* Ba2AuP (#160): DFT-PBEsol mean atomic volume 34.9 Å3/atom